Simulation summary

When Y-for-Hf substitution in the amorphous HfO2 layer of an Ru(0001)-electrode stack (2.7 Å from the outermost electrode layer at interface 1, site with 5 O + 3 Ru nearest neighbours, areal density 10.5×10¹³ cm⁻²) is calculated with DFT-HSE06 (remark: one site in one model; run without spin), the number of electrons transferred from the defect to the electrode (Bader) is -0.34 and the Bader charge of the Y atom is 2.19 e.